Compound; Space group; System; Functional; Distance between the Ge-Sn neighbours that the load stretches most (at 0% tensile strain) [Å]; Distance between the Ge-Sn neighbours that the load stretches most (at 1% tensile strain) [Å]; Distance between the Ge-Sn neighbours that the load stretches most (at 2.5% tensile strain) [Å]; Distance between the Ge-Sn neighbours that the load stretches most (at 5% tensile strain) [Å]; Distance between the Ge-Sn neighbours that the load stretches most (at 7.5% tensile strain) [Å]; Distance between the Ge-Sn neighbours that the load stretches most (at 10% tensile strain) [Å]
Ge; #227; ordered alloy with tin at a site fraction x = 1/2 on the germanium sublattice, cell formula GeSn, SG F-43m, charge 0, tensile axis [111], other σ_ij = 0; DFT-r2SCAN; 2.656; 2.671; 2.694; 2.738; 2.786; 2.837